With GGA-PBEsol, we obtain for Ga2ZnSiAs4 in I-42m ((100) biaxial strain, ε = +2%) a lowest zone-center optical phonon frequency (negative if imaginary) of 74.39 1/cm.